Relaxed structures from a DFT study of the aqueous cleavage of the Si-N bond of Si(OH)3-NHSiH3 (a cluster model of silicon nitride) by water; 6 further explicit waters

They can include metastable forms and fragments. Learned potentials proposed many of the starting structures.

The reactants' complex (21 H, 1 N, 10 O and 2 Si atoms, singlet), relaxed in B3LYP-D4 in a continuum of water:
34
pbc="F F F"
O -0.587 -1.503 -0.462
Si 1.013 -1.134 -0.518
O 1.336 -0.192 -1.816
O 1.472 -0.303 0.828
N 1.93 -2.574 -0.573
Si 3.393 -2.967 0.269
O 0.711 2.375 0.84
O -2.289 -0.559 -2.264
O -1.954 -0.763 1.866
O -1.926 1.965 1.286
O 0.221 2.291 -1.917
O 0.419 -1.128 3.152
O -2.444 2.02 -1.383
H -1.198 -1.151 -1.172
H 0.913 0.701 -1.887
H 1.156 -0.625 1.718
H 1.558 -3.318 -1.165
H 3.958 -4.194 -0.343
H 4.378 -1.861 0.164
H 3.175 -3.224 1.718
H 0.642 2.521 -0.128
H 1.053 1.454 0.904
H -1.897 -0.533 -3.15
H -2.407 0.388 -2.006
H -1.544 -1.085 1.032
H -2.012 0.211 1.733
H -0.954 2.174 1.214
H -2.299 2.622 1.892
H -0.765 2.283 -1.859
H 0.45 2.892 -2.641
H 0.547 -0.489 3.869
H -0.511 -0.986 2.834
H -2.388 2.06 -0.393
H -3.15 2.631 -1.644

The products' complex (21 H, 1 N, 10 O and 2 Si atoms, singlet), relaxed in B3LYP-D4 in a continuum of water:
34
pbc="F F F"
O 1.456 1.568 1.693
Si 1.497 0.469 0.506
O 0.767 -0.899 1.055
O 0.766 1.046 -0.836
N -0.991 2.145 2.725
Si -1.704 3.479 1.85
O -1.192 -1.741 -2.385
O 1.071 -0.284 -3.124
O 2.984 -1.947 -1.924
O -1.908 -0.608 1.74
O 0.629 -2.902 -0.736
O 3.061 0.156 0.082
O -2.033 0.352 -0.88
H 0.564 1.8 2.111
H 0.718 -1.677 0.435
H 0.909 0.582 -1.714
H -1.453 1.238 2.591
H -0.93 4.697 2.186
H -3.136 3.721 2.174
H -1.593 3.185 0.403
H -1.895 -2.164 -2.9
H -0.879 2.298 3.73
H 1.806 -0.886 -2.861
H 0.265 -0.841 -3.044
H 3.199 -1.261 -1.261
H 2.244 -2.442 -1.51
H -2.325 -1.448 1.983
H -0.955 -0.814 1.601
H 0.391 -3.79 -0.428
H -0.096 -2.615 -1.348
H -1.14 0.753 -0.868
H 3.666 -0.156 0.772
H -1.623 -1.018 -1.854
H -2.139 0.002 0.034

An intermediate (21 H, 1 N, 10 O and 2 Si atoms, singlet), relaxed in B3LYP-D4 in a continuum of water:
34
pbc="F F F"
O -0.851 0.463 -0.136
Si 0.637 0.42 -0.73
O 1.432 1.839 -1.101
O 1.407 -1.016 -1.011
N 0.048 0.357 -2.623
Si -0.633 -1.223 -3.166
O 2.6 -2.626 0.869
O -2.99 0.675 -1.673
O -1.68 -1.508 1.364
O 1.494 0.5 1.063
O 0.872 2.778 2.263
O 0.702 -1.591 2.568
O -1.651 2.418 1.409
H -1.359 1.674 0.79
H 1.995 2.224 -0.416
H 1.881 -1.506 -0.299
H -0.633 1.11 -2.764
H -1.612 -0.948 -4.241
H 0.491 -2.015 -3.702
H -1.286 -1.902 -2.035
H 3.482 -2.345 1.157
H 2 -2.38 1.609
H -2.195 0.578 -1.07
H -3.517 -0.122 -1.52
H -1.842 -2.267 0.785
H -1.379 -0.762 0.75
H 1.229 -0.242 1.672
H 0.85 0.604 -3.216
H -0.097 2.763 2.03
H 0.908 2.745 3.231
H -0.231 -1.659 2.218
H 0.637 -1.498 3.53
H 1.29 1.346 1.566
H -1.997 3.113 0.83

An intermediate (21 H, 1 N, 10 O and 2 Si atoms, singlet), relaxed in B3LYP-D4 in a continuum of water:
34
pbc="F F F"
O -0.537 0.413 -0.508
Si 0.929 0.139 -1.179
O 1.801 1.406 -1.807
O 1.45 -1.426 -1.383
N 0.055 -0.019 -2.937
Si -1.308 1.135 -3.213
O -0.302 -3.397 0.837
O -0.843 -0.062 3.444
O -2.166 -1.723 -0.257
O 1.871 0.255 0.437
O 1.536 2.556 1.582
O 1.117 -1.467 2.185
O -0.885 1.725 1.561
H -0.688 0.988 0.395
H 2.477 1.802 -1.238
H 2.056 -1.778 -0.717
H 0.767 0.067 -3.672
H -1.455 1.269 -4.682
H -2.529 0.545 -2.638
H -0.964 2.44 -2.623
H -0.755 -4.008 1.437
H -1.023 -2.856 0.425
H -0.568 0.37 4.266
H -0.918 0.682 2.757
H -2.462 -1.97 -1.146
H -1.603 -0.915 -0.389
H 1.586 -0.443 1.139
H -0.294 -0.981 -3.027
H 0.534 2.352 1.652
H 1.867 2.593 2.492
H 0.628 -2.193 1.723
H 0.423 -0.988 2.709
H 1.836 1.157 0.907
H -1.634 2.331 1.47

An intermediate (21 H, 1 N, 10 O and 2 Si atoms, singlet), relaxed in B3LYP-D4 in a continuum of water:
34
pbc="F F F"
O -0.605 -0.39 -0.235
Si 0.844 -0.292 -1.071
O 1.516 1.243 -1.265
O 1.294 -1.54 -2.088
N -0.352 0.275 -2.625
Si -1.883 -0.646 -2.813
O -0.163 3.486 -0.917
O 1.955 0.986 2.312
O -0.779 -1.757 2.164
O 1.891 -0.796 0.201
O -0.687 0.893 3.05
O 1.485 -3.1 1.519
O -1.843 1.855 0.66
H -2.803 1.823 0.531
H 2.295 1.396 -0.709
H 1.952 -2.132 -1.697
H -0.569 1.271 -2.499
H -2.914 0.002 -1.979
H -2.276 -0.566 -4.241
H -1.667 -2.055 -2.442
H 0.49 2.773 -1.079
H -0.838 3.041 -0.361
H 1.007 1.037 2.601
H 2.173 1.879 2.006
H -1.553 -2.338 2.215
H -0.607 -0.88 0.621
H 1.724 -2.284 0.999
H 0.214 0.237 -3.479
H -1.166 1.323 2.307
H -0.768 -0.066 2.853
H 0.008 -2.353 2.067
H 2.177 -3.189 2.191
H 1.936 -0.17 0.963
H -1.489 1.031 0.239
